Simulation summary

(110) half-Heusler YbPtSb surface, film thickness 11.5 Å by r2SCAN → work function Φ 3.65 eV